Simulation summary

formula & symmetry & case & functional & remark & e²Qq/h (¹⁴N) [MHz] \\
\hline
β-Si3N4 & P63/m & C on Si's site next to interstitial H, charge 0, spin 1/2, about Cs symmetry, nucleus: N with 1 C at 1.44 Å and 2 Si at 1.77 Å, 1.44 Å from the atom with the most spin & PBEsol on HSE06 geometries & this charge is never the stable one; the sign means little, as η is near 1 & 2.76 \\
wurtzite AlN & P6$_{3}$mc & vacancy on the N sublattice adjacent to a C dopant on a N site, charge -1, spin 1/2, about Cs symmetry, nucleus: N with 4 Al at 1.86 to 1.91 Å, 1.9 Å from the atom with the most spin, mean of 2 alike & r²SCAN on HSE06 geometries & the sign means little, as η is near 1 & 0.27 \\